HSE06 predicts that the Li_Ga–Al_Ga complex in GaN (charge 0, spin 1, about C1 symmetry, nucleus: Ga with 4 N at 1.93 to 1.95 Å, 1.95 Å from the atom with the most spin, the higher in isotropic coupling's size of 2 such) has a ⁶⁹Ga nuclear quadrupole coupling eQV_zz/h of 13.2 MHz, an electric field gradient asymmetry parameter of 0.52, an atomic spin population (Voronoi partitioning) of -0.006 electrons, a PAW-sphere s spin population of the atom of -0.006 electrons, a spin-up minus spin-down p occupation in the atom's PAW sphere of -0.010 electrons and a d-orbital spin population in the atom's PAW sphere of 0.009 electrons.

PBEsol on HSE06 geometries gives W_Ga in monoclinic Ga₂O₃ (charge +1, spin 1, on the Ga site with 6 O at a mean 2.00 Å, about C1 symmetry, nucleus: Ga with 6 O at 1.91 to 2.14 Å, 3.16 Å from the atom with the most spin) a ⁶⁹Ga nuclear quadrupole coupling eQV_zz/h of 11.9 MHz and an atomic spin population (Voronoi partitioning) of 0.016 electrons.